We ran HSE06 on LiPuI4 (space group P2/m) and found that its computed layer band gap is 2.83 eV.